{"compound": "InAl4P4As", "space_group": "Imm2", "system": "(100) surface, 7.9 Å film", "method": "hybrid DFT (HSE06)", "surface formation energy [J/m^2]": 0.85}
{"compound": "tetragonal silicon disulfide", "space_group": "I4̄2d", "system": "iridium incorporated on the silicon sublattice (Ir(Si)), 1 in 8", "method": "WC", "net magnetic moment of the simulation cell (spin only) [μB]": 1, "highest spin moment of any atom [μB]": 0.399}